Computed values

compound, system, theory, remark, harmonic frequency ω [cm-1], "harmonic freq. (deuterated, H → D) [cm-1]"
α-cristobalite SiO₂(101) slab bearing 4.9 single silanols (≡Si-OH) per square nanometer of surface, "band of the antisymmetric Si-O stretch of O bonded to two Si (one mode per cell) at the reacting site after the step O-H* + SiMe3(NMe2) → O-SiMe3* + HNMe2, 1.6 nm² per periodic cell", r2SCAN+rVV10, such values missed their lab check in r2SCAN+rVV10; the product may have lower forms, 1083, 1083